DFT results

W₆Ag, slab model of the (110) surface, t_film ≈ 8 Å, surface ∥ parent {521}_cubic | HSE06 | theoretical bandgap energy: 0.0 eV
hexagonal CaYS₂ in P6₃/mmc, no. 194 | r²SCAN | electronic DOS in a window of about ±0.4 eV centered on the Fermi energy: 0.338 states/eV per atom
monoclinic Mg₂ZnN₂(100) surface in C2/m, no. 12, 13.9 Å thin film | rev-vdW-DF2 | valence band maximum below the vacuum level: 4.4 eV
cubic SrCaScCuO₆ in F-43m, no. 216 | SevenNet-0 (machine-learned potential) (remark: doubtful: the cell and its end members may not have kept one structure) | Sr₂ScCuO₆–Ca₂ScCuO₆ mixing energy (Fm-3m endmembers as reference): 2.200 meV per atom
monoclinic Sb₃Se₄ in C2/m, no. 12, freestanding sheet, 2L | LDA | E_vac − E_F: 4.6 eV
monoclinic Fe₃Al₄ in C2/m, no. 12 | HSE03 | magnetization M: 0.9 μB per atom
rhombohedral Ga₆PAs₅ in R3, no. 146, neutral P(As) (site 1 of 3), 24-atom host supercell, chemical potentials taken from the elemental phases | LDA (remark: doubtful: it includes the strain energy of another functional's geometry) | E_f: -0.1 eV
tetragonal PdNi₂Al₃(110) surface in P4/mmm, no. 123, 8.2 Å thin film | r²SCAN | mean nearest-neighbor separation: 2.452 Å | geometric slab thickness excluding atomic radii: 6.319 Å | shortest interatomic distance: 2.359 Å
LiPoO2Br in P21/m, (010) surface, 6.1 Å film | r²SCAN | mean nearest-neighbor separation: 2.059 Å | geometric slab thickness excluding atomic radii: 4.112 Å | shortest interatomic distance: 1.864 Å
SrPt2GaGe in P4/nmm, neutral Pt vacancy (4-fold site), 30-atom cell, from the pure elements | r²SCAN | E_f: 1.2 eV
orthorhombic Ba₄Mg₄AsP₃O₂ in Amm2, no. 38 | r²SCAN (remark: doubtful) | hole effective mass (harmonic mean over directions): 0.574 m₀
GeSbTe₃, As(Ge) in a sheet, with 25% arsenic | r²SCAN | E_vac − E_F: 5.0 eV
Sc2Ge2Se5 in Cm, neutral H interstitial, 36-atom cell | r²SCAN | theoretical largest gap near E_F: 0.918 eV | theoretical energy of the lowest unoccupied state relative to the highest occupied state: 0.000 eV
trigonal Ga₄Al₄Se₇S in P3m1, no. 156, neutral Se(Ga) (site 3 of 4), simulation box of 48 atoms | HSE06+D3(BJ) | theoretical largest gap near E_F: 1.131 eV | theoretical energy of the lowest unoccupied state relative to the highest occupied state: 0.147 eV | cell spin magnetic moment: 1 μ_B | largest local magnetic moment (spin contribution): 0.210 μ_B
cubic AgGa₇ in Fm-3m, no. 225, Al(Ga) (next to 12 Ga), substituted fraction x = 1/28 | r²SCAN | lattice constant a: 8.242 Å | average distance from the dopant site to its 12 nearest neighbors: 2.884 Å | relative change in volume per atom: -0.424 %
cubic Tl₃TaS₄ in I-43m, no. 217, Pb(Tl), substituted fraction x = 1/12 | r²SCAN | lattice constant a: 7.725 Å | average distance from the dopant site to its 4 nearest neighbors: 3.038 Å | relative change in volume per atom: -0.868 %